Simulation summary

With DFT (r2SCAN), we obtain for an SnS-type monolayer of Pb2STe (Pb and S above, Pb and Te below) (optimized from a polar starting geometry) (remark: not checked against measurements) a Z_eff per metal atom over its polar displacement of 4.0 e.

With r²SCAN+rVV10, we obtain for an SnS-type monolayer of PbGeSe2 (Ge and Se above, Pb and Se below) (optimized from a polar starting geometry) (remark: not checked against measurements; another form is lower than the polar one) a Z_eff per metal atom over its polar displacement of 4.6 e.